| compound | system | functional | remark | result |
|---|---|---|---|---|
| Ti diffusion along the coincidence interface of Cu(111) with bcc Ta(110) | 14:10 coincidence cell, rotation angle 10.2°, Ta strained by 3.1% and -2.7% | DFT-PBEsol | the same calculation in r2SCAN missed its lab check; an idealized interface | relative energy of substitutional Ti, referenced to the most stable Ti state there 0.00 eV; substitutional titanium–copper vacancy pair energy relative to the most stable titanium state there 0.56 eV |
| intergranular diffusion of Ti along the Σ5 (001) twist grain boundary of fcc Rh | - | RPBE | the same calculation in r2SCAN missed its lab check | relative energy of substitutional Ti, referenced to the most stable Ti state there 0.00 eV; substitutional titanium–rhodium vacancy pair energy relative to the most stable titanium state there 1.14 eV |
| diffusion of titanium in bulk iridium | - | RPBE | the same calculation in r2SCAN missed its lab check | relative energy of substitutional Ti, referenced to the most stable Ti state there 0.00 eV; substitutional titanium–iridium vacancy pair energy relative to the most stable titanium state there 1.50 eV |
| diffusion of titanium in bulk aluminum | - | DFT-r2SCAN | this method missed its lab check | relative energy of substitutional Ti, referenced to the most stable Ti state there 0.00 eV; substitutional titanium–aluminum vacancy pair energy relative to the most stable titanium state there 0.64 eV |